A neutral vacancy on the O sublattice (next to 1 Co) in orthorhombic Sr₄HfCoO₈ [Cmmm, orthorhombic] (relative to the pure elements, supercell of 28 atoms) was studied in r2SCAN+rVV10 (remark: doubtful: it includes the strain energy of another functional's geometry), where its E_f equals 3.81 eV. tetragonal BaCaO₂ [P4/mmm, tetragonal] was studied in SevenNet-0 (machine-learned potential), where its atomic volume equals 18.7 A^3/atom.